Computed values

nitrided SiO2 on Si0.75Ge0.25(110) strained to Si, Si atom (bonded to 1 N at 1.71 Å and 3 Si at 2.35 to 2.36 Å; 1.1 Å into the Si0.75Ge0.25 from the interface) in a stack by r2SCAN ΔSCF on HSE06 geometries (remark: atoms' shifts narrowly missed their lab check; one small model of the interface; the frozen core made Si's shifts 12% too large in test molecules) → core-level Si 2p binding-energy shift (relative to the mean line inside the Si0.75Ge0.25) 0.29 eV
OH-terminated m-HfO2(-111) (terminal OH: 2.3 nm⁻², bridging OH: 2.3 nm⁻²), C atom (in C5HF6O2; bonded to 3 F and C; one of 2 alike) of reacted hexafluoroacetylacetone (enol) (split into C5HF6O2 (on Hf) and H (on O)), adsorbed at a surface density of 0.76 × 10¹⁴ per cm² by r2SCAN+rVV10 (remark: other products may be lower) → shortest bond length C-F 1.34 Å, longest bond length C-F 1.35 Å, bond length C-C 1.55 Å, height above the adsorbate-free surface's top heavy atom 2.4 Å
SiF3N(CH3)2 adsorbed on Ni/Si-terminated NiSi(111) by r2SCAN+rVV10//rev-vdW-DF2 (remark: the same calculation in rev-vdW-DF2 missed its lab check on binding energies) → harmonic free energy of adsorption at 10 Pa (200 °C) 0.53 eV, harmonic free energy of adsorption at 10 Pa (300 °C) 0.81 eV, harmonic free energy of adsorption at 10 Pa (400 °C) 1.09 eV
B-niobia (space group C2/c, No. 15), Ru_i defect by DD-RSH-CAM (remark: a lower state may be missing; less sure for a partly filled d or f shell; this method missed its lab check) → transition level above valence band (+5/+4) 1.97 eV, transition level below conduction band (+5/+4) 2.99 eV, transition level above valence band (+4/+3) 2.52 eV, transition level below conduction band (+4/+3) 2.44 eV, transition level above valence band (+3/+2) 2.91 eV, transition level below conduction band (+3/+2) 2.06 eV
monoclinic YAl3N4 (space group Cm, No. 8), Mo_Y defect, ordered alloy, chemical potentials referenced to the elemental phases by r2SCAN with HSE06 band edges (remark: not checked against measurements) → formation energy with Fermi level in mid gap 1.94 eV, most stable charge with Fermi level in mid gap 2 e
amorphous SiO2 with 4.1 OH per nm², reaction O-H* + Ru(EtCp)(dmpd) → O-Ru(EtCp)* + Hdmpd (Ru(EtCp)(dmpd) = (2,4-dimethylpentadienyl)(ethylcyclopentadienyl)ruthenium) at a full inhibitor layer of acetic acid (bound by AcOH + OH* → C2H3O2* + H2O; 3.4 per nm²), 1.45 nm² cell by optB88-vdW//r2SCAN+rVV10 (remark: not checked against measurements; one patch of a glass that a learned potential made; the slab has a lower form) → reaction energy (from the separated reactants to the adsorbed products) 0.37 eV, reaction energy (from the separated reactants to the separated products) 1.22 eV
B3 aluminium phosphide, Ge_Al defect, charge state +1, free-carrier scattering neglected, defect concentration 1 × 10²⁰ cm⁻³ by PBEsol (partly with r2SCAN force constants) + T-matrix and Boltzmann transport (remark: the same calculation in r2SCAN missed its lab check on dopants that give free carriers; the defect's scattering is probably a little low) → lattice thermal conductivity at 300 K (free paths limited by boundaries to 20 nm) 10.4 W/(m K), lattice thermal conductivity at 300 K (free paths limited by boundaries to 100 nm) 21.4 W/(m K), lattice thermal conductivity at 300 K (free paths limited by boundaries to 1000 nm) 37.4 W/(m K)
Al(N(CH3)2)2(CH3) adsorbed on Al-terminated Al3Ti(110) by rev-vdW-DF2 (remark: this method missed its lab check) → adsorption energy (negative if bound) -2.61 eV, formation energy (against Al(s), CH4(g), NH3(g) and H2(g)) 1.29 eV